Simulation summary

Crystal, System, Theory, Remark, Electric quadrupole interaction constant C_Q(⁶⁷Zn) [MHz]
amorphous InGaZnO4 (cooled at 270 K/ps), "Zn atom (bonded to 4 O; 3.91 Å from the defect) at interstitial H (charge -1; as a hydroxyl; nearest metals Ga at 2.3 Å, Ga at 2.3 Å, Zn at 2.4 Å, Zn at 2.5 Å and In at 3.2 Å)", HSE06 on r²SCAN geometries, "such values missed their lab check; a learned potential made the glass; metals trap two of the electrons, and in HSE06 such forms are almost never as stable as charge +1; includes a lasting rearrangement of the glass", -31.9